Calculated properties

formula	case	method	remark	EIS − E(site⁰) − E(H₂O, gas) [eV]	apparent reaction barrier measured from the isolated neutral site and gaseous H₂O [eV]	energy of the final state with respect to the neutral site plus free H₂O [eV]
normal near-interfacial Si-Si bond in a nitrided-SiO₂-on-Si structure ((001) orientation)	1.2 Å into the Si from interface 1, total charge 0, reaction: Si-Si + H2O → Si-OH + H-Si	r²SCAN	one path at one site in one model; not checked against measurements	-0.38	1.64	0.18